First-principles data

According to r2SCAN meta-GGA, Ni4MnVO8 (Imm2, orthorhombic) has a largest on-site spin moment of 3.750 Bohr magnetons.
At the DFT (PBEsol) level, 2H-silicon (ε_biax = -0.5% in the (10-10) plane) shows a lowest zone-center optical phonon frequency (negative if imaginary) of 90.56 cm-1.
According to PET-OMat-S+D3(BJ) (machine-learned potential), Ga5AlN6 (P31m, trigonal) (ε_biax = -0.75% in the (0001) plane) has an atomic volume of 11.2 A^3/atom.
At the DFT (PBE) level, HfWGeSiO8 (P-1, triclinic) (remark: doubtful: it includes the strain energy of another functional's geometry) shows an E_form of -2.28 eV per atom.
At the DFT-LDA level, TiAl2 (Fm-3m, cubic) (at the lattice parameters of PtAl2) (remark: without LO-TO splitting) shows a highest optical phonon frequency at Γ of 385 cm-1.
According to DFT (PBEsol), WNb2C3 (P-3m1) (+1% biaxial strain in the (0001) plane) has a computed energy band gap of 0.00 eV.
At the DFT (PBEsol) level, Pb2HfSnO6 (Pmm2) shows a lowest zone-center optical phonon frequency (negative if imaginary) of -67.23 cm-1.
At the r2SCAN meta-GGA level, WMoPt2 (Pmm2, orthorhombic) shows a computed energy band gap of 0.00 eV.
At the AM05 level, MnFe3 (Cmmm, orthorhombic) shows a computed energy band gap of 0.00 eV.
At the DFT (PBE) level, Ti2MoNbRu4 (Pmmm, orthorhombic) (ε_biax = -3.6% in the (100) plane) shows a maximum first-shell Nb–neighbour separation r_max of 3.162 Å and a lattice strain Δd/d_0 of the (100) planes of 4.044 %.
According to TASK, In2GaYN4 (Pm) (+1% uniaxial strain along [001]) has an electron band mass of 0.17 m0.
According to DFT (PBE), NiCu2Al3 (P-3m1, trigonal) has a lowest zone-center optical phonon frequency (negative if imaginary) of 106.6 cm-1.